Computed values

- MnPd9Sc2 (space group No. 123), lutetium-on-scandium substitution (Lu(Sc)), 1 in 4: r²SCAN+rVV10 density of states N(E) averaged over approximately EF ± 0.4 eV 0.697 states/eV per atom, spin polarisation near the Fermi level -2.31 %, net magnetic moment of the simulation cell (spin only) 9.234 μ_B, largest atomic spin magnetic moment 4.276 μ_B
- Al8CuPt2Ru (space group No. 89): PBEsol (remark: doubtful: the cells may differ in a second way, such as a distortion that only some of them made, so their differences needn't come from the stated change) density of states N(E) averaged over approximately EF ± 0.4 eV 0.452 states/eV per atom
- Ba3Pt4Sn4 (space group I-42m): HISS density of states N(E) averaged over approximately EF ± 0.4 eV 0.534 states/eV per atom
- SrZn3 (100) surface (space group No. 12), 10.6 Å film: HSE06 density of states N(E) averaged over approximately EF ± 0.4 eV 0.416 states/eV per atom
- Ag2Si4Y3 (space group No. 12), neutral interstitial silicon (Si(i)), 27-atom cell: r²SCAN+SOC density of states N(E) averaged over approximately EF ± 0.4 eV 0.307 states/eV per atom
- AsCu3S4 (space group No. 215): r²SCAN+rVV10+SOC (remark: doubtful: the average over energy may be far from the value at the Fermi level itself, and can even change the other way) density of states N(E) averaged over approximately EF ± 0.4 eV 0.334 states/eV per atom
- CGaNSc3 (space group No. 164), germanium-on-gallium substitution (Ge(Ga)), 1 in 6: HSEsol density of states N(E) averaged over approximately EF ± 0.4 eV 0.360 states/eV per atom
- Ga2OSc6 (space group No. 225), neutral vacant scandium site (Va(Sc)), 36-atom cell: HSE06 density of states N(E) averaged over approximately EF ± 0.4 eV 0.772 states/eV per atom
- GeLa6Te5 (space group No. 12): PBEsol density of states N(E) averaged over approximately EF ± 0.4 eV 0.563 states/eV per atom, Hill shear modulus 29.51 GPa, modulus of elasticity (Hill average) 76.15 GPa, ν_VRH 0.290, speed of sound (longitudinal, polycrystalline) 3.879 km/s, aggregate shear-wave velocity VS 2.110 km/s
- Hf6PSi2 (space group No. 157): HSE06 density of states N(E) averaged over approximately EF ± 0.4 eV 0.243 states/eV per atom
- Ca2GaPt4Zn3 (space group No. 115): r2SCAN density of states N(E) averaged over approximately EF ± 0.4 eV 0.312 states/eV per atom
- CuAl2O4 (space group Fd-3m): v2-sregTM density of states N(E) averaged over approximately EF ± 0.4 eV 0.439 states/eV per atom, spin polarisation near the Fermi level -90.33 %, largest atomic spin magnetic moment 0.663 μ_B
- Mo2NbP4Ta (space group No. 156), neutral interstitial niobium (Nb(i)), 48-atom cell: HSE06 (remark: doubtful: a label or description may not fit the structure that was computed) density of states N(E) averaged over approximately EF ± 0.4 eV 0.344 states/eV per atom
- In7Ni3 (space group No. 229), lead-on-indium substitution (Pb(In)) (4-fold site), 1 in 28: SG4 density of states N(E) averaged over approximately EF ± 0.4 eV 0.282 states/eV per atom
- Co3Ni (space group P63/mmc), neutral H interstitial, 24-atom cell: vdW-DF-cx density of states N(E) averaged over approximately EF ± 0.4 eV 0.862 states/eV per atom, spin polarisation near the Fermi level -54.23 %, net magnetic moment of the simulation cell (spin only) 32.62 μ_B, largest atomic spin magnetic moment 1.630 μ_B
- MoN (space group No. 221): LDA density of states N(E) averaged over approximately EF ± 0.4 eV 0.377 states/eV per atom
- Ba2GaGePt6 (space group No. 166), neutral interstitial platinum (Pt(i)), 30-atom cell: BEEF-vdW density of states N(E) averaged over approximately EF ± 0.4 eV 0.405 states/eV per atom
- Hf2ZrSn2Se10 (space group P-1), neutral Se vacancy (next to 1 Sn and 2 Zr), 30-atom cell: rVV10 density of states N(E) averaged over approximately EF ± 0.4 eV 0.217 states/eV per atom
- CMo6N3Ti2 (space group No. 5), neutral vacant nitrogen site (Va(N)) (next to 6 Mo), 36-atom cell: HSE06 density of states N(E) averaged over approximately EF ± 0.4 eV 0.376 states/eV per atom
- GaGe3Ir4Y2 (space group No. 115), neutral gallium-on-iridium antisite defect (Ga(Ir)) (site 2 of 3), 30-atom cell: optPBE-vdW density of states N(E) averaged over approximately EF ± 0.4 eV 0.542 states/eV per atom
- Zr4AgZn (space group P4/mmm), neutral Zn-on-Zr antisite (13-fold site), 24-atom cell: r²SCAN+D3(BJ)-ATM+SOC density of states N(E) averaged over approximately EF ± 0.4 eV 0.686 states/eV per atom
- Mo3Se3Te5V (space group No. 156), chromium-on-molybdenum substitution (Cr(Mo)) (site 2 of 3), 1 in 9: optB88-vdW density of states N(E) averaged over approximately EF ± 0.4 eV 0.255 states/eV per atom, spin polarisation near the Fermi level 6.30 %, net magnetic moment of the simulation cell (spin only) 2.687 μ_B, largest atomic spin magnetic moment 1.403 μ_B
- Ag2Ca3Zn7 (space group No. 12), neutral calcium-on-silver antisite defect (Ca(Ag)), 36-atom cell: r2SCAN density of states N(E) averaged over approximately EF ± 0.4 eV 0.427 states/eV per atom
- orthorhombic CuO2Sr, germanium-on-copper substitution (Ge(Cu)), 1 in 8: r2SCAN density of states N(E) averaged over approximately EF ± 0.4 eV 0.191 states/eV per atom
- Mg3Y3IrPt2 (space group P31m), neutral Pt vacancy, 27-atom cell: r2SCAN density of states N(E) averaged over approximately EF ± 0.4 eV 0.663 states/eV per atom
- RuRh2Co2Al5 (space group Cm), Fe substituting for Al (next to 6 Al, 3 Co, 4 Rh and 1 Ru), 1 in 15: PBEsol (remark: doubtful: it relaxed to a cell whose proportions differ from the given one's by over 8%) density of states N(E) averaged over approximately EF ± 0.4 eV 0.311 states/eV per atom, spin polarisation near the Fermi level -2.95 %, net magnetic moment of the simulation cell (spin only) 4.463 μ_B, largest atomic spin magnetic moment 2.995 μ_B
- BiCdSb (space group No. 1), neutral bismuth-on-cadmium antisite defect (Bi(Cd)) (site 2 of 2), 36-atom cell: LDA density of states N(E) averaged over approximately EF ± 0.4 eV 0.421 states/eV per atom
- full-Heusler HfNi2Sn (space group No. 225), titanium-on-hafnium substitution (Ti(Hf)), 1 in 8: MS0 density of states N(E) averaged over approximately EF ± 0.4 eV 0.500 states/eV per atom
- AgBa2NRh (space group No. 123): PBEsol density of states N(E) averaged over approximately EF ± 0.4 eV 0.395 states/eV per atom
- HfMo2N4Ti (space group No. 12): HSE06 density of states N(E) averaged over approximately EF ± 0.4 eV 0.305 states/eV per atom
- Fe3Ge (space group Fm-3m), Si substituting for Ge, 1 in 8: LDA density of states N(E) averaged over approximately EF ± 0.4 eV 0.972 states/eV per atom, spin polarisation near the Fermi level -4.50 %, largest atomic spin magnetic moment 2.496 μ_B
- FeAl3Si2 (space group Pbcn), Ni substituting for Fe, 1 in 4: r2SCAN density of states N(E) averaged over approximately EF ± 0.4 eV 0.218 states/eV per atom